Calculated properties

Q: What does PBEsol give for Sr4Hf3O10 [I4/mmm] (at 5 GPa)?
A: The cell volume per atom is 13.8 Å³/atom.

Q: What does PET-OMAD-S (machine-learned potential) give for monoclinic InBiSe2 [#8]?
A: The formation energy per atom is -0.37 eV atom⁻¹.